{"compound": "gas-phase dissociative ionization e⁻ + GeMe3(OiPr) → GeMe3 + OiPr⁺ (rearranged) + 2 e⁻", "method": "ωB97M-V//ωB97X-D3(BJ)", "remark": "not checked against measurements", "thermodynamic threshold (T = 0 K) [eV]": 9.61}
{"compound": "gas-phase dissociative ionization e⁻ + SiMe2(NMe2)2 → SiMe2(NMe2)⁺ + NMe2 + 2 e⁻", "method": "ωB97M-V//ωB97X-D3(BJ)", "remark": "not checked against measurements", "thermodynamic threshold (T = 0 K) [eV]": 9.48}
{"compound": "amorphous InGaZnO4 of low density (5.53 g/cm³)", "system": "O atom (bonded to 2 In and 1 Ga at 1.83 to 2.13 Å) (the lower in coupling of 2 such), defect-free, quenched sample 6", "method": "r²SCAN with semicore states", "remark": "such values missed their lab check; a learned potential made the glass; the sign means little, as η is near 1", "¹⁷O quadrupolar coupling constant C_Q [MHz]": -4.47}
{"compound": "amorphous SiO2 surface with an OH density of 4.1 nm⁻²", "system": "reaction [CH3O3S]* + Ru(EtCp)2 → EtCp* + [CH3O3S]Ru(EtCp) (Ru(EtCp)2 = bis(ethylcyclopentadienyl)ruthenium) at a full inhibitor layer of methanesulfonic acid (bound by MeSO3H + OH* → CH3SO3* + H2O; 3.4 per nm²), supercell area 1.45 nm², p_gas = 10 Pa", "method": "transition-state theory on ωB97M-V//r²SCAN+rVV10", "remark": "not checked against measurements; from a constrained structure, not a true saddle; one patch of a glass that a learned potential made; the constraint may raise the top; the slab has a lower form; with estimated vibrations", "log10 of the net rate per site in s⁻¹ at 150 °C, for this reaction in the absence of competing ones": -39.0, "log10 of the net rate per site in s⁻¹ at 250 °C, for this reaction in the absence of competing ones": -32.2, "log10 of the net rate per site in s⁻¹ at 350 °C, for this reaction in the absence of competing ones": -27.6}
{"compound": "CaF2-type nickel disilicide", "system": "Al incorporated on the Si sublattice", "method": "RPBE", "remark": "not checked against measurements", "trace of the relaxation volume tensor [Å³]": 0.4, "strain derivative of the formation energy under tensile biaxial strain in the (001) plane [meV/%]": -2, "∂E_form/∂ε for [100] uniaxial loading with free lateral relaxation, tensile strain positive [meV/%]": -1}
{"compound": "aqueous conversion of [MnF3(H2O)3]⁻ (octahedral, sextet) to [MnF3(H2O)2]⁻ (square pyramidal, sextet)", "system": "liquid water as the balancing species", "method": "ωB97M-V/SMD//B3LYP-D4 with 12 explicit outer waters and a learned potential's vibrations", "remark": "not checked against measurements; unsure by about 10 kJ/mol", "ΔG° at 25 °C [kJ mol⁻¹]": 13.0}
{"compound": "gas-phase reaction CH3C(CH2)OH → CH3CCH + H2O", "method": "r²SCAN+rVV10//PBE0-D3(BJ)", "remark": "the same calculation in ωB97M-V missed its lab check on main-group barriers", "enthalpy of activation at 298 K for a single step [kJ mol⁻¹]": 321.8}
{"compound": "amorphous In-Ga-Zn-O (In:Ga:Zn = 4:2:3)", "system": "O atom (neighbours Zn at 1.94 Å (which has 4 O), In at 2.05 Å (5 O), In at 2.16 Å (5 O)), defect-free quenched configuration #1, spectral broadening 1 eV, measured ZnO peak used as the energy calibration standard", "method": "r²SCAN with a full core hole", "remark": "such values missed their lab check; a learned potential made the glass", "O K-edge onset energy (σ = 0.25 Mb) [eV]": 531.49, "O K-edge absorption centroid position in the 528–548 eV window [eV]": 538.32, "E_peak (O K-edge XAS, peak 1 of 3) [eV]": 533.1, "photon energy of O K-edge absorption peak 2 of 3 [eV]": 535.2, "energy position of peak 3 of 3 in the O K-edge absorption spectrum [eV]": 537.7}
{"compound": "Pd grain boundary diffusion along the Σ9 (221)[1-10] symmetric tilt boundary in fcc Au", "method": "DFT (PBEsol)", "remark": "the same calculation in r2SCAN missed its lab check", "E_m of the Pd–vacancy complex on Au sites, ∥ [1-10] [eV]": 0.75, "E_m of the Pd–vacancy complex on Au sites, ∥ [11-4] [eV]": 0.76}
{"compound": "I–Lu pair (neutral atoms, isolated)", "system": "spin-polarized (unrestricted), lowest state found", "method": "scalar-relativistic r²SCAN", "remark": "spin-contaminated, so the true ground state's may differ", "net number of unpaired spins at a separation of 0.4 Å": 0.00, "net number of unpaired spins at a separation of 1.2 Å": 0.00, "net number of unpaired spins at a separation of 1.3 Å": 0.00, "net number of unpaired spins at a separation of 1.4 Å": 2}
{"compound": "rearranged bare (010)-oriented beta-Ga2O3 surface that has adsorbed 7.3 × 10¹⁴ HBr molecules/cm²", "system": "A = 1.37 nm² per surface cell", "method": "rev-vdW-DF2//r²SCAN+rVV10", "remark": "a rebuilt layer, which a real surface needn't reach", "modification-induced vacuum level shift, measured against the potential deep inside the slab [eV]": 0.28}
{"compound": "non-crystalline AlF3", "system": "reaction Al* + 3 F* + 3 Zn(C2H5)2(g) → Al vacancy + Al(C2H5)3(g) + 3 ZnF(C2H5)(g) at a top Al atom (originally bonded to 5 F), A = 1.39 nm² per surface cell", "method": "RPBE//r²SCAN+rVV10", "remark": "r2SCAN+rVV10 missed its lab check on which materials etch; one site of one small amorphous model", "energy of the overall reaction per atom removed [eV]": 4.58}
{"compound": "CCO* → C2* + O* on Co(0001)", "method": "r²SCAN+rVV10//rev-vdW-DF2", "remark": "not checked against measurements", "reaction energy with each species adsorbed separately [eV]": -0.10}
{"compound": "zinc-blende InP", "space_group": "F-43m", "system": "interstitial F, charge -1, no free-carrier scattering, 1e20 defects/cm³", "method": "PBEsol (partly with r²SCAN force constants) + T-matrix and Boltzmann transport", "remark": "the same calculation in r2SCAN missed its lab check on dopants that give free carriers; the defect's scattering is probably a little low", "phonon thermal conductivity degradation (T = 300 K) [%]": 42, "defect-induced thermal resistivity at room temperature [m K/kW]": 14}
{"compound": "threefold-coordinated Si atom bonded to two Si and one O, close to the Al2O3/Si(001) interface", "system": "0.6 Å deep in Si, interface 2, bottom Si(001)/Al2O3 interface", "method": "TASK", "remark": "one site in one model; the same calculation in HSE06 failed its lab check", "spacing of the (q/q−1) and (q+1/q) charge transition levels, U_eff = ε(q/q−1) − ε(q+1/q), at q = 0 [eV]": 0.21}
{"compound": "amorphous In2O3 (a-In2O3)", "system": "O atom (neighbours In at 2.08 Å (which has 5 O), In at 2.09 Å (6 O), In at 2.21 Å (5 O); 3.61 Å from the defect) at an O vacancy (charge 0; the missing O was bonded to 3 In; nearest metals In at 1.9 Å, In at 2.4 Å, In at 3.1 Å, In at 3.7 Å and In at 3.8 Å)", "method": "r²SCAN with half a core hole", "remark": "such values missed their lab check; a learned potential made the glass; the structure isn't a minimum in HSE06; it may ionize in a larger cell; includes a lasting rearrangement of the glass", "change in oxygen K-edge X-ray absorption onset energy from that of the same atom without the defect [eV]": 0.14, "centre-of-gravity shift of the O K-edge absorption spectrum with respect to the same atom in the defect-free cell [eV]": 0.16}